Computed values

When Li replacing Mg neighboring Ti replacing Mg (LiMg–TiMg) in MgO (q = +1) is calculated with DFT (r2SCAN) (remark: such values missed their lab check, which had only other elements), the initial-state Mg 2p binding-energy shift from the perfect crystal (mean over 3 atoms 3.8 Å from the defect's centre) is 0.15 eV, the initial-state Mg 2p binding-energy shift from the perfect crystal (mean over 2 atoms 4.0 Å from the defect's centre) is 0.51 eV and the initial-state Mg 2p binding-energy shift from the perfect crystal (one atom 4.3 Å from the defect's centre) is 0.14 eV.